trigonal CaFe₃LaO₉Sr [P3m1] | vdW-DF-C09 (remark: doubtful: it includes the strain energy of another functional's geometry) | energy of formation: -2.48 eV per atom
hexagonal BaGa₃ [P6₃/mmc] | HSE06 (remark: doubtful: it includes the strain energy of another functional's geometry) | energy of formation: -0.40 eV per atom
tetragonal Cu₃O₆Sr₂Y [P4/mmm] | BEEF-vdW (remark: doubtful: it includes the strain energy of another functional's geometry) | energy of formation: -1.96 eV per atom
tetragonal AgAl₈Au₆CuLa₄ [I4̄2m] | HSE06 | energy of formation: -0.74 eV per atom
tetragonal Al₅Ni₄Ti [P4/mmm] | LDA (remark: doubtful: it includes the strain energy of another functional's geometry) | energy of formation: -0.64 eV per atom
Mg3PdAl3Ge2 [P-62m] | MS-PBEl (remark: doubtful: it includes the strain energy of another functional's geometry) | energy of formation: -0.39 eV per atom
trigonal PtS₃Se₃Sn₂ [P3m1] | r²SCAN+rVV10 (remark: doubtful: it includes the strain energy of another functional's geometry) | energy of formation: -0.48 eV per atom
cubic Cl₆Tl₂V [Fm3̄m] | PBEsol | energy of formation: -1.15 eV per atom
InAs [P42/mnm] | PET-OMat-S+D3(BJ) (machine-learned potential) | energy of formation: -0.09 eV per atom [measured: InAs (F-43m): formation enthalpy = -58.6 kJ/mol (298 K)]
monoclinic As₂BiCd₂Ge₂P [C2] | LDA (remark: doubtful: it includes the strain energy of another functional's geometry) | energy of formation: 0.02 eV per atom
tetragonal BiGaGe₂ [I4̄2d] | PBEsol | energy of formation: 0.12 eV per atom
orthorhombic SnO₂ (tin dioxide) [Pnma] | MS0 (remark: doubtful: it includes the strain energy of another functional's geometry) | energy of formation: -1.68 eV per atom [measured: SnO2 (tetragonal, P42/mnm): formation enthalpy = -580.7 kJ/mol (298 K)]
monoclinic FeIr₂Ni₈ [C2/m] | MACE-MPA-0 (machine-learned potential) | energy of formation: -0.02 eV per atom
tetragonal Ag₄Al₃Ca₂Mg [P4̄m2] | PET-OMat-S (machine-learned potential) | energy of formation: -0.26 eV per atom
orthorhombic BiS₂Sc₄Te [Pmmm] | PET-OMat-S (machine-learned potential) | energy of formation: -1.18 eV per atom
Na2CaMgBr6 [R3] | HSE06 | energy of formation: -1.86 eV per atom
orthorhombic Cu₅Sc₆Zn [Cmmm] | PET-MAD-S 1.6 (machine-learned potential) | energy of formation: -0.32 eV per atom
BaAg2SnS3Se [P1] | PBEsol | energy of formation: -0.77 eV per atom
Nb3CoSb [P21/m] | PET-OMat-S (machine-learned potential) | energy of formation: -0.13 eV per atom
AgSnAsTe3 [P21/m] | PET-OMAD-S (machine-learned potential) | energy of formation: -0.07 eV per atom
monoclinic OsRuTa₆ [C2/m] | HSE06 | energy of formation: -0.36 eV per atom
rhombohedral Br₆Li₂RbSb [R3̄] | LDA (remark: doubtful: it includes the strain energy of another functional's geometry) | energy of formation: -1.49 eV per atom
monoclinic GeSn₂Te₄ [C2/m] | optPBE-vdW | energy of formation: -0.14 eV per atom
tetragonal As₄BeMgPbSn [I4̄] | mBEEF | energy of formation: -0.24 eV per atom